Within r²SCAN, Sc2TiB4H2 (R-3m) is found to have a lowest principal value of ρe-ph at room temperature from the r2SCAN functional of 17.36 micro-ohm cm, a resistivity ratio of the least conductive to the most conductive direction at the r2SCAN level of 1.03, an electrical resistivity due to phonon scattering at 77 K, calculated with Ziman's formula and the r2SCAN functional of 0.73 micro-ohm cm, a temperature coefficient of the phonon-limited resistivity at room temperature of 0.534 % per K, a Drude momentum relaxation time at room temperature calculated with r²SCAN of 15.0 fs and a r2SCAN plasma frequency of 4.29 eV.